{"formula": "Pd6CuAl2", "sg": "Fmmm", "xc": "r2SCAN", "volume [Å³ per atom]": 14.1}
{"formula": "Cs3BiO4", "sg": "P-1", "xc": "r2SCAN", "electrons per atom (filled shells, O 2p)": 5.1, "band centre from the valence band top (filled shells, O 2p) [eV]": -1.08}
{"formula": "Ba(AsF3)(AsF6)2", "sg": "P212121", "xc": "r2SCAN", "field gradient Vzz (Ba) [×10²¹ V/m²]": 2.24, "field gradient's asymmetry (Ba)": 0.92, "quadrupole coupling size (Ba) [MHz]": 12.8, "highest NQR line (Ba) [MHz]": 7.25}
{"formula": "Nb2GaC MAX phase", "sg": "P63/mmc", "xc": "r2SCAN", "shear modulus [GPa]": 112, "Young's modulus [GPa]": 280, "Poisson ratio": 0.25, "density [g/cm³]": 7.69, "hydrostatic bulk modulus [GPa]": 188, "universal anisotropy index": 0.36, "expt.": "density 7.73 g/cm³"}
{"formula": "MgZr2Pd3", "sg": "P4/mmm", "xc": "r2SCAN", "formation energy [eV per atom]": -0.64}
{"formula": "RbLiSnSb2", "sg": "I-4m2", "xc": "HSE06", "calculated band gap [eV]": 0.12}
{"formula": "Gd4RhCd", "sg": "F-43m", "xc": "r2SCAN", "magnetisation [T]": 0.27, "spin polarisation at Fermi level [%]": 1}
{"formula": "ScNiZn11", "sg": "C2/m", "xc": "r2SCAN", "states at the Fermi level per eV per atom of its element (Sc 3d)": 1.26, "states at the Fermi level per eV per atom of its element (Ni 3d)": 0.75, "states at the Fermi level per eV per atom of its element (Zn 3d)": 0.009}